Computed values

Compound; Symmetry; Case; Method; Remark; Result
ordered Ga0.5Al0.5Sb; Cm, #8; neutral Al_Ga center (site 1 of 3), supercell size: 36 atoms; HSE06@PBE; -; "calculated widest gap near the Fermi level 1.090 eV; calculated gap between filled and empty levels 1.090 eV"
PbSnTe2; P4/mmm; (110) surface, 9.7 Å film; HSE06@PBE; -; calculated band gap 0.70 eV
vanadium tungsten oxide VWO5; Pmma, #51; -; GGA-PBE; -; calculated band gap 0.00 eV
KNaSb2O6; R3; neutral Na-on-K antisite, 40-atom cell; HSE06@PBE; -; "calculated widest gap near the Fermi level 4.159 eV; calculated gap between filled and empty levels 4.159 eV"
α-Si3N4; -; O_N center (site 4 of 4), site fraction 1/16; GGA-PBE; doubtful: it includes the strain energy of another functional's geometry; substitution energy 1.39 eV
MnP-type NiGe; -; (010) slab, 3.5 Å thin film; DFT-LDA; -; density of states within about 0.2 eV of the Fermi level 0.771 states/eV per atom
chalcopyrite MgGeP2; -; Al_Ge center, site fraction 1/8; r²SCAN; -; "lattice constant a 5.767 Å; lattice constant c 10.60 Å; mean distance from the doped site to its 4 nearest neighbours 2.353 Å; change in volume per atom 0.194 %"
byströmite (MgSb2O6); -; (100) slab, 7.1 Å thin film; DFT-LDA; -; electron affinity 6.66 eV
CuAl2-type FeSn2; -; (101) slab, 6.1 Å thin film; GGA-PBEsol; not the ground state; net moment 0.63 μB/atom
2H-WTe2; P63/mmc; sheet, 1 layer; rSCAN; -; electron affinity 3.63 eV
ScNbN2Br2; -; C_N center (site 2 of 2) in a sheet, 25% C-doped; GGA-PBEsol; doubtful; work function 6.84 eV
Sn3Si4Ge7; I-4m2, #119; neutral V_Sn center (site 2 of 2), supercell size: 28 atoms; DFT-LDA; -; largest spin moment on one atom 0.000 μB